First-principles data

Crystal & Symmetry & System & Method & Remark & Result \\
\hline
Zr$_2$Ge & #157 & neutral Zr monovacancy (11-fold site), 27-atom cell & AM05 & - & DOS within ~0.4 eV of E$_F$ 0.824 states/eV per atom \\
Hf$_3$TiAl$_8$ & #160 & Sc dopant on a Ti site, 1 in 4 & PBEsol & - & DOS within ~0.4 eV of E$_F$ 0.404 states/eV per atom \\
AsTe & #225 & - & LDA & - & DOS within ~0.4 eV of E$_F$ 0.519 states/eV per atom \\
Nb$_4$AlSiC$_2$ & #187 & - & HSE06 & - & DOS within ~0.4 eV of E$_F$ 0.286 states/eV per atom \\
TiTa$_3$Nb$_2$C$_3$ & #156 & neutral Ta monovacancy (site 1 of 3), 36-atom cell & MS-PBEl & - & DOS within ~0.4 eV of E$_F$ 0.558 states/eV per atom \\
NbPd$_5$Zn & #123 & - & r2SCAN-L & - & DOS within ~0.4 eV of E$_F$ 0.259 states/eV per atom \\
IrSn & #164 & - & HSEsol & - & DOS within ~0.4 eV of E$_F$ 0.299 states/eV per atom \\
La$_2$Au$_3$Al$_4$Ge & #21 & Ga dopant on an Al site (site 3 of 3), 1 in 12 & PBEsol & - & DOS within ~0.4 eV of E$_F$ 0.408 states/eV per atom \\
NiCo$_3$Al$_2$ & #123 & - & optB86b-vdW & - & DOS within ~0.4 eV of E$_F$ 0.966 states/eV per atom; spin polarization near the Fermi level -43.55 %; max. atomic spin moment m$_s$ 0.878 Bohr magnetons \\
LaPtPdIn & #187 & Ni dopant on a Pt site, 1 in 8 & r2SCAN & - & DOS within ~0.4 eV of E$_F$ 0.472 states/eV per atom \\
La8Sb5Te & I-4 & - & r2SCAN+SOC & - & DOS within ~0.4 eV of E$_F$ 0.917 states/eV per atom \\
D019 Ti3Sn & P63/mmc & Pt substituting for Sn, 8.33% Pt & HSE06 & doubtful: the average over energy may be far from the value at the Fermi level itself, and can even change the other way & DOS within ~0.4 eV of E$_F$ 0.716 states/eV per atom \\
Co$_2$In$_3$AgCu$_4$ & #38 & - & HSE06 & - & DOS within ~0.4 eV of E$_F$ 0.247 states/eV per atom; spin polarization near the Fermi level -10.60 %; max. atomic spin moment m$_s$ 1.927 Bohr magnetons \\
Ni$_6$Cu$_3$Sn$_2$Sb & #164 & - & HSE06 & - & DOS within ~0.4 eV of E$_F$ 0.360 states/eV per atom \\
FeCo$_7$ & #225 & Ru dopant on a Fe site, 1 in 4 & r2SCAN & - & DOS within ~0.4 eV of E$_F$ 0.678 states/eV per atom; spin polarization near the Fermi level -57.84 %; max. atomic spin moment m$_s$ 2.941 Bohr magnetons \\
CaPtGa & #187 & neutral Pt monovacancy, 36-atom cell & HSE06 & - & DOS within ~0.4 eV of E$_F$ 0.466 states/eV per atom \\
Ti$_3$VC$_2$P$_2$ & #156 & - & r2SCAN & - & DOS within ~0.4 eV of E$_F$ 0.436 states/eV per atom \\
Y$_5$Ru$_2$Ga & #69 & - & HSE06 & - & DOS within ~0.4 eV of E$_F$ 0.596 states/eV per atom \\
Ti$_2$NbSi$_2$ & #127 & - & r2SCAN & - & DOS within ~0.4 eV of E$_F$ 0.476 states/eV per atom \\
Sc$_3$Ir$_2$NiSn$_3$ & #157 & neutral Sn monovacancy, 27-atom cell & AM05 & - & DOS within ~0.4 eV of E$_F$ 0.491 states/eV per atom \\
NbTi2SnS8 & C2 & Zr substituting for Ti (site 1 of 2), 1 in 8 & GFN1-xTB (tight binding) & doubtful: it relaxed to a cell whose proportions differ from the given one's by over 8% & DOS within ~0.4 eV of E$_F$ 0.748 states/eV per atom \\
Pt$_3$Cu$_2$ & #164 & Zn dopant on a Cu site, 1 in 14 & PBEsol & - & DOS within ~0.4 eV of E$_F$ 0.796 states/eV per atom \\
Zr$_3$Ti$_3$NiSb$_2$ & #157 & neutral Ti monovacancy, 27-atom cell & r2SCAN & - & DOS within ~0.4 eV of E$_F$ 0.897 states/eV per atom \\
Ba$_6$Mg$_7$ & #166 & Pb dopant on a Mg site (3-fold site), 1 in 14 & r2SCAN & - & DOS within ~0.4 eV of E$_F$ 0.964 states/eV per atom \\